First-principles data

Ti(N(CH3)2)4* → Ti(N(CH3)2)3* + N(CH3)2* over Si-terminated C54 TiSi2(111) at 13.2 preadsorbed H per nm² (slab cell with a surface area of 1.82 nm²) was studied in harmonic transition-state theory on optB88-vdW//rev-vdW-DF2 (remark: the same calculation in rev-vdW-DF2 missed its lab check on clean surfaces' barriers; the surface itself rearranges; the layer rearranges into a lower form than its reference; the layer has a lower arrangement that the search missed; counts from the reactant's rearranged layer; the top may be too high, as its layer is in a higher form than the reactant's; the search may have missed a lower arrangement of the layer; may include a further rebuilding of the surface; may be too fast, as any rise to the separated fragments isn't counted), where its log10 of the forward rate constant in s⁻¹ (200 °C) equals -7.8, its log10 of the forward rate constant in s⁻¹ (300 °C) equals -4.7 and its log10 of the forward rate constant in s⁻¹ (400 °C) equals -2.5.